Crystal; Symmetry; Case; Functional; Remark; Result; experimental value
alpha-rubidium azide; -; -; HSE06+BSE; -; "ground-state direct-exciton binding energy 3.064 eV; optical gap (lowest bright exciton) 4.849 eV"; -
monoclinic CsH2N; No. 11; -; G0W0+BSE; -; "ground-state direct-exciton binding energy 0.848 eV; optical gap (lowest bright exciton) 4.067 eV; n_BSE(589 nm) 1.726"; -
tetragonal Y2VAsO8; No. 119; -; HSE06+BSE; -; "ground-state direct-exciton binding energy 1.702 eV; optical gap (lowest bright exciton) 3.797 eV; n_BSE(589 nm) 1.994"; -
rhombohedral CsK2InCl6; No. 146; biaxially strained by +2% in the (0001) plane, cell otherwise fixed; HSE06+BSE; -; "ground-state direct-exciton binding energy 2.019 eV; optical gap (lowest bright exciton) 3.671 eV; n_BSE(589 nm) 1.722"; -
SiO2; I41/amd; -; HSE06+BSE; -; "ground-state direct-exciton binding energy 0.718 eV; n_BSE(589 nm) 1.750"; "SiO2 (quartz, P3121): refractive index 1.542 (red light); SiO2 (α-quartz, P3121): exciton binding energy 0.6 eV (single crystal, approximate, absorption edge minus first exciton peak)"
rhombohedral ordered PbHf0.5Zr0.5O3; No. 146; -; HSE06+BSE; -; "ground-state direct-exciton binding energy 0.633 eV; optical gap (lowest bright exciton) 4.097 eV; n_BSE(589 nm) 2.286"; -
InSbO4; F-43m; -; HSE06+BSE; -; ground-state direct-exciton binding energy 1.289 eV; -
monoclinic Ba2LaTaO6; No. 12; -; HSE06+BSE; doubtful; "ground-state direct-exciton binding energy 0.607 eV; n_BSE(589 nm) 2.187"; -
r-boron nitride; No. 160; (0001)-plane biaxial strain: +0.75%; HSE06+BSE; -; "ground-state direct-exciton binding energy 0.828 eV; optical gap (lowest bright exciton) 5.143 eV; n_BSE(589 nm) 2.215"; "unstrained BN (hexagonal, P63/mmc): exciton binding energy 130 meV; unstrained BN (zincblende, F-43m): refractive index 2.117 (nominally at 540-590 nm)"
cubic lithium hexafluorophosphate; No. 225; -; HSE06+BSE; -; "ground-state direct-exciton binding energy 3.717 eV; optical gap (lowest bright exciton) 7.674 eV; n_BSE(589 nm) 1.385"; -
RbK2LaBr6; R3; -; HSE06+BSE; doubtful; "ground-state direct-exciton binding energy 2.024 eV; optical gap (lowest bright exciton) 3.801 eV; n_BSE(589 nm) 1.799"; -
ferruccite (sodium tetrafluoroborate); No. 63; under 3 GPa pressure; HSE06+BSE; -; "ground-state direct-exciton binding energy 2.244 eV; optical gap (lowest bright exciton) 8.991 eV; n_BSE(589 nm) 1.374"; NaBF4 (Cmcm) at ambient pressure: refractive index 1.301 (at 589 nm, least principal value)
trigonal CsYSnCl6; No. 149; (0001)-plane biaxial strain: -2.25%; HSE06+BSE; -; "ground-state direct-exciton binding energy 1.300 eV; optical gap (lowest bright exciton) 3.642 eV; n_BSE(589 nm) 1.966"; -
cubic beryllium oxide; No. 225; -; G0W0+BSE; -; "ground-state direct-exciton binding energy 0.635 eV; optical gap (lowest bright exciton) 11.11 eV; n_BSE(589 nm) 1.916"; "BeO (bromellite (wurtzite type), P63mc): refractive index 1.719 (at 589 nm); BeO (wurtzite, P63mc): exciton binding energy 175 meV, or 0.175 eV"
hexagonal RbScO2; No. 194; under 4.5 GPa pressure; G0W0+BSE; -; "ground-state direct-exciton binding energy 0.572 eV; n_BSE(589 nm) 2.025"; -
trigonal titanium dioxide; No. 154; -; HSE06+BSE; -; "ground-state direct-exciton binding energy 1.207 eV; optical gap (lowest bright exciton) 3.938 eV; n_BSE(589 nm) 2.046"; "TiO2 (phase not stated): refractive index 2.58; TiO2 (rutile, P42/mnm): exciton binding energy 6 meV"
cubic H4PF; No. 215; -; G0W0+BSE; -; "ground-state direct-exciton binding energy 0.810 eV; optical gap (lowest bright exciton) 6.657 eV; n_BSE(589 nm) 1.827"; -
Li2TiF6; P-31m; +3.38% shear strain between [0001] and [1-100]; HSE06+BSE; -; "ground-state direct-exciton binding energy 3.277 eV; optical gap (lowest bright exciton) 4.797 eV; n_BSE(589 nm) 1.666"; -
orthorhombic yttrium fluorosulfide; No. 62; biaxially strained by -3% in the (001) plane, cell otherwise fixed; HSE06+BSE; -; "ground-state direct-exciton binding energy 0.699 eV; optical gap (lowest bright exciton) 3.749 eV; n_BSE(589 nm) 2.366"; -
hexagonal La2O3; P-3m1; +1.5% uniaxial strain along [11-20]; HSE06+BSE; doubtful; "ground-state direct-exciton binding energy 0.494 eV; n_BSE(589 nm) 2.201"; unstrained La2O3 (P-3m1): refractive index 2.03 (at 589 nm, only one index listed)
GaNbO4; C2/m; -; HSE06+BSE; -; "ground-state direct-exciton binding energy 1.017 eV; optical gap (lowest bright exciton) 4.676 eV; n_BSE(589 nm) 2.153"; -
β-zirconium molybdate; -; -; G0W0+BSE; -; "ground-state direct-exciton binding energy 0.921 eV; optical gap (lowest bright exciton) 4.192 eV; n_BSE(589 nm) 2.293"; -
cristobalite-type PNO; No. 24; -1.6% uniaxial strain parallel to [100]; HSE06+BSE; -; "ground-state direct-exciton binding energy 0.988 eV; optical gap (lowest bright exciton) 6.221 eV; n_BSE(589 nm) 1.866"; -
CaTaNbO6; Cm; -; G0W0+BSE; -; "ground-state direct-exciton binding energy 1.168 eV; optical gap (lowest bright exciton) 5.480 eV; n_BSE(589 nm) 2.000"; -
trigonal ordered Cs1.5Na0.5WO4; No. 164; -; HSE06+BSE; -; "ground-state direct-exciton binding energy 2.491 eV; optical gap (lowest bright exciton) 4.411 eV; n_BSE(589 nm) 1.751"; -
monoclinic TiSiN2O; No. 9; -; HSE06+BSE; -; "ground-state direct-exciton binding energy 0.775 eV; optical gap (lowest bright exciton) 2.995 eV; n_BSE(589 nm) 2.292"; -
tetragonal ScZrTaO6; No. 102; (001)-plane biaxial strain: +1.2%; HSE06+BSE; -; "ground-state direct-exciton binding energy 0.518 eV; n_BSE(589 nm) 2.279"; -
monoclinic tricalcium tungstate; No. 12; +3% strain along the [100] axis, no transverse cell relaxation; HSE06+BSE; -; "ground-state direct-exciton binding energy 1.179 eV; optical gap (lowest bright exciton) 3.938 eV; n_BSE(589 nm) 2.173"; -
AlBN2; Cm; -; HSE06+BSE; -; "ground-state direct-exciton binding energy 0.404 eV; optical gap (lowest bright exciton) 4.409 eV; n_BSE(589 nm) 2.327"; -
trigonal CsLiHfF6; No. 149; -; HSE06+BSE; -; "ground-state direct-exciton binding energy 3.119 eV; optical gap (lowest bright exciton) 6.410 eV; n_BSE(589 nm) 1.514"; -
NO2; Im-3; -; HSE06+BSE; -; "ground-state direct-exciton binding energy 3.972 eV; optical gap (lowest bright exciton) 3.261 eV"; -
monoclinic TlAsF4; No. 5; -; HSE06+BSE; -; "ground-state direct-exciton binding energy 1.324 eV; optical gap (lowest bright exciton) 4.492 eV; n_BSE(589 nm) 1.844"; -